Within binary-encounter-Bethe (BEB) theory on Hartree-Fock orbitals with an ωB97M-V threshold, gaseous HfCp (name: (cyclopentadienyl)hafnium) (remark: not checked against measurements; its ionization threshold is unsure; Hartree-Fock's electronic state may differ from DFT's) is found to have a total electron-impact ionization cross section at 50 eV of 16.5 Å², a total electron-impact ionization cross section at 70 eV of 16.6 Å², a total electron-impact ionization cross section at 100 eV of 15.7 Å², a total electron-impact ionization cross section at 200 eV of 12.0 Å², a total electron-impact ionization cross section at 500 eV of 6.91 Å² and a total electron-impact ionization cross section at 1000 eV of 4.16 Å².
the reaction H2O* + I* → HI* + OH* on Si-terminated NiSi2(111) was studied in harmonic transition-state theory on rev-vdW-DF2 (remark: this method missed its lab check on barriers; no saddle was found on the path), where its log10 of the backward rate constant in s⁻¹ (300 °C, per site at unit coverages) equals 12.8.
Within CCSD(T)//ωB97X-D3(BJ), the gas-phase dissociation IrCp(C2H4) → Ir(C2H4) + Cp (remark: not checked against measurements) is found to have a bond dissociation energy at 0 K of 3.96 eV.
Within ωB97M-V//ωB97X-D3(BJ), the gas-phase dissociation PhCN⁺ → C7H4N⁺ (SMILES N#Cc1[c]cccc1) + H (parent molecule: benzonitrile) (remark: not checked against measurements) is found to have a dissociation energy at 0 K of 4.23 eV.
Within ωB97M-V without VV10//ωB97X-D3(BJ), gaseous SH(NEt2) (name: (diethylamido)hydridosulfur) (remark: not checked against measurements) is found to have a mean static electronic polarizability of 12.3 Å³.
Within r²SCAN+rVV10, the reaction O-H* + O-Sn(NMe2)3* → (O)2Sn(NMe2)2* + HNMe2 (later ligand exchange; following O-H* + Sn(NMe2)4 → O-Sn(NMe2)3* + HNMe2; the grafted Sn is bonded to two O of the surface) on amorphous InGaZnO$_4$ with a surface OH concentration of 6.9 per nm² (slab model with a 1.16 nm² lateral cell) (remark: one patch of a glass that a learned potential made) is found to have a H-N distance at the transition state (a bond that the reaction forms) of 1.29 Å, a O-H distance at the transition state (a bond that the reaction breaks) of 1.23 Å, a Sn-N distance at the transition state (a bond that the reaction breaks) of 2.21 Å and a lower bound on the transition state's imaginary frequency of 730 cm-1.
Within harmonic transition-state theory on rev-vdW-DF2, CH$_3$C(CH$_2$)N(ads) → CH$_2$C(CH$_2$)N(ads) + H(ads) on Si-terminated TaSi$_2$(10$\bar{1}$2) (remark: this method missed its lab check on barriers; the surface itself rearranges) is found to have a log10 of the forward rate constant in s⁻¹ (200 °C) of 0.2, a log10 of the forward rate constant in s⁻¹ (300 °C) of 2.4, a log10 of the forward rate constant in s⁻¹ (400 °C) of 3.9 and a log10 of the backward rate constant in s⁻¹ (300 °C, per site at unit coverages) of 5.2.
substitutional point defect Mo_B in an unsupported h-BN monolayer was studied in r²SCAN+rVV10 + spin-orbit coupling (remark: the electrons may not be bound; the conduction band edge is a weakly bound state; such values missed their lab check), where its transition level below conduction band (0/-1) equals 0.61 eV.
Within r²SCAN, W2CoB2 (space group Immm) (remark: not checked against measurements) is found to have a product ρλ of resistivity and mean free path (constant mean free path, along a) of 10.3 ×10⁻¹⁶ Ω m², a product ρλ of resistivity and mean free path (constant mean free path, along b) of 8.35 ×10⁻¹⁶ Ω m², a product ρλ of resistivity and mean free path (constant mean free path, along c) of 14.8 ×10⁻¹⁶ Ω m² and a product ρλ of resistivity and mean free path (constant mean free path, averaged over directions) of 10.6 ×10⁻¹⁶ Ω m².
the reaction Ru(C6H6)* + O* → Ru* + cyclo[CH(O)CHCHCHCHCH]* on Ru(10-15) was studied in RPBE//rev-vdW-DF2 (remark: this method puts whole depositions too far uphill), where its reaction energy (each species adsorbed separately) equals 1.78 eV.
A Ga-for-Ge substitution in zinc-blende Ge$_{0.5}$Si$_{0.5}$ (ordered model, q = -1, n$_{def}$ = 1×10²⁰ cm⁻³, without phonon-carrier scattering) was studied in r²SCAN + T-matrix and Boltzmann transport (remark: this method missed its lab check on dopants that give free carriers; the real, disordered material conducts heat much less well), where its mean phonon-defect scattering rate (0.5 THz) equals 0.00094 ns⁻¹, its mean phonon-defect scattering rate (1 THz) equals 0.014 ns⁻¹, its mean phonon-defect scattering rate (1.5 THz) equals 0.073 ns⁻¹, its mean phonon-defect scattering rate (2 THz) equals 0.30 ns⁻¹, its mean phonon-defect scattering rate (3 THz) equals 8.1 ns⁻¹ and its mean phonon-defect scattering rate (4 THz) equals 7.9 ns⁻¹.
Within RPBE//rev-vdW-DF2, CHCHCHCCH on the Si-terminated IrSi(011) surface (axes b < a < c) (remark: the same calculation in rev-vdW-DF2 missed its lab check) is found to have a formation energy (against CH4(g) and H2(g)) of 7.34 eV.
Within transition-state theory on optB88-vdW//r²SCAN+rVV10, MoCl5 adsorbed on a full inhibitor layer of trichloro(propyl)silane (bound by Si(nPr)Cl3 + H* → SiC3H7Cl2* + HCl; 2.6 per nm²) on amorphous Si$_3$N$_4$, surface groups: 4.3 NH$_2$/nm² + 4.3 NH/nm² (1.16 nm² periodic slab, gas held at 10 Pa) (remark: not checked against measurements; one patch of a glass that a learned potential made; the slab has a lower form; with estimated vibrations) is found to have a log10 of the equilibrium fractional coverage by the intact molecule, ignoring reactions (400 °C) of -6.4.
Within r²SCAN+rVV10, PhNH2 on bare Mo(110) (undissociated, 0.89 molecules/nm²) is found to have a deformation energy of the surface of 0.28 eV, a deformation energy of the adsorbate of 1.61 eV, an interaction energy of the deformed adsorbate and surface of -5.37 eV and a nonlocal dispersion term of the adsorption energy of -0.77 eV.
the reaction Ir(MeCp)(chd)* → Ir(MeCp)* + chd* on Ir(111) (chd: 1,3-cyclohexadiene) was studied in r²SCAN+rVV10//rev-vdW-DF2 (remark: the same calculation in rev-vdW-DF2 missed its lab check; the path may rise further; only an estimate, as no saddle converged), where its activation barrier from the adsorbed reactant equals 1.53 eV and its energy of the transition state relative to the gas-phase reactant equals -0.04 eV.
In,Ta-codoped polar orthorhombic HfO$_2$ (Pca2₁) with 3.12% In and 3.12% Ta on the cation sites (zero stress, one Hf$_{30}$InTaO$_{64}$ SQS supercell, coherent switching, oxygen moving across the cation planes, Pbcm pathway) was studied in HSE06 on r²SCAN+rVV10 geometries, where its calculated band gap (at the transition state) equals 5.41 eV.
Within binary-encounter-Bethe (BEB) theory on Hartree-Fock orbitals with an ωB97M-V threshold, gaseous InHMeCl (name: chlorohydrido(methyl)indium) (remark: not checked against measurements) is found to have a total electron-impact ionization cross section at 12 eV of 0.292 Å², a total electron-impact ionization cross section at 15 eV of 1.60 Å², a total electron-impact ionization cross section at 20 eV of 4.15 Å², a total electron-impact ionization cross section at 30 eV of 7.32 Å², a total electron-impact ionization cross section at 50 eV of 9.98 Å² and a total electron-impact ionization cross section at 70 eV of 10.5 Å².
Within PBEsol ΔSCF on r²SCAN+rVV10 geometries, a C atom (in C3CoNO4; bonded to O and Co; one of 3 alike) of reacted Co(CO)3(NO) (inserted into a surface Si-Si bond) on Si(100)-(2×1), with one H on each dimer atom (coverage 0.85 per nm²) (remark: its lab check passed, but had no case like this; other products may be lower; less sure, as electrons probably drifted into a level that the hole pulls down) is found to have a core-level C 1s binding energy (from the vacuum level of the adsorbate-free surface, calibrated to one measured line) of 291.49 eV.
A surface Si atom (bonded to 4 O, and to S of the adsorbate; 1.5 Å below the adsorbate-free surface's top heavy atom) beside intact adsorbed EtSH on dried amorphous SiO2, with strained, exposed Si and 1.4 free OH per nm² (coverage 0.69 per nm²) was studied in HSE06 ΔSCF on r²SCAN+rVV10 geometries (remark: its lab check passed, but had no case like this; one small patch, and a learned potential made the glass; the surface is metastable, as it has a lower form; at best metastable, as a reacted form is lower), where its core-level Si 2p3/2 binding energy (from the vacuum level of the adsorbate-free surface, calibrated to one measured line) equals 109.36 eV and its core-level Si 2p3/2 binding-energy shift (relative to the substrate's own line) equals 0.51 eV.
Au on Hf's site in monoclinic HfO2 (space group P21/c) (charge -2, spin 1/2, about C1 symmetry, nucleus: O with 4 Hf at 2.10 to 2.29 Å, 4.47 Å from the atom with the most spin) was studied in DD-PBE0 on HSE06 geometries, where its isotropic ¹⁷O hyperfine coupling a equals -5.42 MHz, its axial ¹⁷O hyperfine coupling b (A∥ = a + 2b) equals -1.71 MHz, its quadrupole coupling eQVzz/h of ¹⁷O equals -0.69 MHz and its net spin on the atom (in its Voronoi cell) equals 0.010 electrons.
CH$_3$C(CH$_2$)OH(ads) → CH$_3$C(CH)OH(ads) + H(ads) on CoSi$_2$(110) with mixed Co/Si termination was studied in harmonic transition-state theory on rev-vdW-DF2 (remark: this method missed its lab check on barriers), where its log10 of the forward rate constant in s⁻¹ (200 °C) equals 6.0, its log10 of the forward rate constant in s⁻¹ (300 °C) equals 7.5, its log10 of the forward rate constant in s⁻¹ (400 °C) equals 8.6, its log10 of the backward rate constant in s⁻¹ (300 °C, per site at unit coverages) equals 7.0 and its log10 of the reaction probability per collision from the gas (300 °C) equals -0.3.
gaseous Rh(OMe)2 (name: dimethoxorhodium) was studied in ωB97M-V without VV10//ωB97X-D3(BJ) (remark: not checked against measurements), where its mean static electronic polarizability equals 10.3 Å³.
Within RPBE//rev-vdW-DF2, the reaction WOCl$_4$* + Al* → WOCl$_3$* + AlCl* on the W(110) surface (remark: this method puts whole depositions too far uphill) is found to have a reaction energy (each species adsorbed separately) of -1.66 eV.
Within ωB97M-V//ωB97X-D3(BJ), gaseous CH3C(NH)NC(CH3)3 (remark: not checked against measurements) is found to have an adiabatic electron affinity of 2.06 eV.
Within r²SCAN+rVV10, the reaction C2H5* → H* + C2H4(g) (β-hydride elimination; the group's β H atom goes to the Si atom that bore the alkyl) at two neighbouring top atoms (Si-C2H5 and Si-H) on otherwise H-covered 4H-SiC(0001) (0.98 nm² cell) (remark: not checked against measurements) is found to have a reaction energy (to the separated products) of 1.45 eV, a reaction energy (to the adsorbed products, before desorption) of 1.31 eV and a desorption energy of the gaseous product of 0.13 eV.
Within optB88-vdW//rev-vdW-DF2, Ti(NH3)I2 adsorbed on N/Ti-terminated TiN(100) (remark: the same calculation in rev-vdW-DF2 missed its lab check) is found to have a formation energy (against Ti(s), HI(g), NH3(g) and H2(g)) of -4.86 eV.
Within LAK on r²SCAN geometries, a Ga atom (bonded to 4 O; 2.91 Å from the defect) at an O vacancy holding two H (charge 0; as two H on metals; the missing O was bonded to 2 In and 2 Zn; nearest metals Zn at 1.9 Å, In at 2.2 Å, Zn at 2.5 Å, In at 2.5 Å and Zn at 3.0 Å) in amorphous In-Ga-Zn oxide (In:Ga:Zn = 3:1:1) (remark: such values missed their lab check; a learned potential made the glass) is found to have a quadrupole coupling C_Q of ⁷¹Ga of -20.7 MHz.
Within DD-r²SCAN, a gallium–nitrogen divacancy in hexagonal gallium mononitride (total magnetic moment 2 μB for q = +2 and 1 μB for q = +1) (remark: such barriers missed their lab check, and real ones can be far lower) is found to have a Marcus capture barrier (electron capture at charge +2) of 1.66 eV, a classical capture barrier from the configuration-coordinate curves (hole capture at charge +1) of 0.31 eV and a Marcus capture barrier (hole capture at charge +1) of 0.10 eV.
Within LAK with a full core hole on r²SCAN geometries, a random O atom in non-crystalline In–Ga–Zn oxide with [In]:[Ga]:[Zn] = 1:1:4 (defect-free) (remark: such values missed their lab check; a learned potential made the glass) is found to have a scatter (1σ) of the centroid of the O K-edge absorption (over 32 sites) of 0.29 eV, a centroid of the O K-edge absorption (over 528 to 548 eV, with 1 eV broadening, calibrated to ZnO's measured peak, mean over the 6 sites where it's bonded to 1 Ga and 2 Zn) of 538.59 eV, a centroid of the O K-edge absorption (over 528 to 548 eV, with 1 eV broadening, calibrated to ZnO's measured peak, mean over the 4 sites where it's bonded to 1 Ga and 3 Zn) of 538.75 eV, a centroid of the O K-edge absorption (over 528 to 548 eV, with 1 eV broadening, calibrated to ZnO's measured peak, mean over the 4 sites where it's bonded to 1 In, 1 Ga and 1 Zn) of 538.47 eV, a centroid of the O K-edge absorption (over 528 to 548 eV, with 1 eV broadening, calibrated to ZnO's measured peak, mean over the 4 sites where it's bonded to 1 In and 3 Zn) of 538.55 eV and a centroid of the O K-edge absorption (over 528 to 548 eV, with 1 eV broadening, calibrated to ZnO's measured peak, mean over the 4 sites where it's bonded to 4 Zn) of 538.64 eV.
Within r²SCAN, a pair made of a W-for-Hf substitution and a Hf monovacancy in ordered Hf$_{0.5}$Zr$_{0.5}$O$_2$ (space group Pc) (ordered alloy, lowest-energy configuration for each charge state) (remark: not checked against measurements) is found to have a relaxation volume (charge -3, Fermi level at the valence band top) of 5.8 Å³ and a relaxation volume (charge -3, Fermi level at the conduction band bottom) of -0.5 Å³.
The reaction O-[C3H9Si]* + HfCl4 → O-HfCl3* + [C3H9Si]Cl at a full inhibitor layer of (dimethylamino)trimethylsilane (bound by SiMe3(NMe2) + H* → SiC3H9* + C2H7N; 3.0 per nm²) on hydroxylated monoclinic ZrO2(-111), with 4.5 bridging OH per nm² (1.33 nm² cell) was studied in HSE06-D3(BJ)//r²SCAN+rVV10 (remark: not checked against measurements; the top may be a constrained point on the way into the layer), where its transition-state energy (relative to the separated reactants) equals 0.32 eV.
Within r²SCAN on HSE06 geometries, an Al monovacancy in alpha-aluminium oxide (charge +3, spin 2, about C1 symmetry, nucleus: O with 1 O at 1.49 Å and 2 Al at 2.08 to 2.15 Å, 2.67 Å from the atom with the most spin) (remark: a lower, rearranged state exists; the state is in doubt; the ground state is unsure; in a test radical the isotropic part was over 25% off the all-electron value) is found to have an isotropic ¹⁷O hyperfine coupling a of -7.16 MHz and an axial ¹⁷O hyperfine coupling b (A∥ = a + 2b) of 2.83 MHz.